Calculated properties

Crystal & System & Functional & Remark & Result \\
\hline
bare Si(100), with buckled dimers (p(2×2)) & Ga atom (in C4H10Ga; bonded to 2 C, and to Si of the surface) of reacted GaEt3 (split into C4H10Ga (on Si) and C2H5 (on Si)), coverage 0.85 per nm² & HSE06 ΔSCF on r2SCAN+rVV10 geometries & its lab check passed, but had no case like this; its calibration, in a metal, may not carry over; other products may be lower & Ga 2p3/2 binding energy (referenced to the vacuum level of the adsorbate-free surface, calibrated to one measured line) 1121.87 eV \\
initially bare anatase TiO2(101), after adsorbing 0.9 HBr per nm² & 1.16 nm² cell & r2SCAN+rVV10 & - & mean Bader charge of added Br bonded to 1 Ti -0.57 e; mean length of the Br-Ti bonds formed by added Br with Ti coordination number 1 2.480 angstrom \\
pristine AlN (10$\bar{1}$0) facet & Ga atom (in CH3Ga; bonded to C, and to 2 N and Al of the surface) of reacted GaMe3 (split into CH3Ga (on Al and N) and 2 × CH3 (on Al)), 1.08 nm⁻² coverage & r2SCAN ΔSCF on r2SCAN+rVV10 geometries & its lab check passed, but had no case like this; its calibration, in a metal, may not carry over; other products may be lower & Ga 2p3/2 binding energy (referenced to the vacuum level of the adsorbate-free surface, calibrated to one measured line) 1122.98 eV \\
a-SiO$_{2}$ functionalized with OH at 4.1 groups/nm² & C atom (in a molecule with no bond to the surface; bonded to 2 H and 2 C; one of 2 alike) of intact adsorbed tricarbonyl(1,3-cyclohexadiene)ruthenium, 0.69 nm⁻² coverage & PBEsol ΔSCF on r2SCAN+rVV10 geometries & its lab check passed, but had no case like this; one small patch, and a learned potential made the glass; the surface is metastable, as it has a lower form & C 1s binding energy (referenced to the vacuum level of the adsorbate-free surface, calibrated to one measured line) 290.13 eV \\
gas-phase reaction MoEt5 → MoEt4 + Et & - & a collision-limit estimate on ωB97M(2)//PBE0-D3(BJ) & not checked against measurements & log10(k∞,max/s⁻¹) at 200 °C 6.2; log10(k∞,max/s⁻¹) at 300 °C 8.8; log10(k∞,max/s⁻¹) at 400 °C 10.5 \\
Al$_{2}$MgO$_{4}$ spinel & Cr$_{\mathrm{Al}}$, each chemical potential set to the energy per atom of the pure element & rev-vdW-DF2 with HSE06 band edges & not checked against measurements & defect formation enthalpy with the Fermi energy at midgap 2.76 eV; thermodynamically stable charge state at E$_{F}$ = E$_{VBM}$ + E$_{g}$/2 0.00 e \\
Hhfac adsorbed on Rh(211) & Hhfac: hexafluoroacetylacetone (enol) & r2SCAN+rVV10//rev-vdW-DF2 & the same calculation in rev-vdW-DF2 missed its lab check; the slab's lower magnetic state isn't used & binding energy to the surface (negative if bound) -2.77 eV; formation energy w.r.t. H$_{2}$O(g) + CH$_{4}$(g) + HF(g) + H$_{2}$(g) 7.79 eV \\
amorphous HfO$_{2}$ with 6.7 OH per 100 Å² of surface & reaction C4H10O3P* + H* → BuPO3H2 at a full inhibitor layer of butylphosphonic acid (bound by BuPO3H2 + OH* → PC4H10O3* + H2O; 3.3 per nm²), cell footprint 1.19 nm² & transition-state theory on HSE06-D3(BJ)//r2SCAN+rVV10 & r2SCAN+rVV10 missed its lab check on layers' densities and losses; an unconfirmed saddle; one patch of a glass that a learned potential made; other bonds change too; the loss may only thin the layer; with estimated vibrations & log₁₀ of the net reaction rate per surface site (s⁻¹) at 150 °C, side reactions ignored -25.7; log₁₀ of the net reaction rate per surface site (s⁻¹) at 250 °C, side reactions ignored -16.7; log₁₀ of the net reaction rate per surface site (s⁻¹) at 350 °C, side reactions ignored -10.7; log₁₀ of the net reaction rate per surface site (s⁻¹) at 450 °C, side reactions ignored -6.3 \\